First-principles data

r2SCAN+U gives Na2Ni3O5 (#2) a volume of 9.6 Å3/atom.

DFT-r2SCAN predicts that the (-112) ZrGe4O10 surface (#2) has an E_surf of 1.06 J/m^2.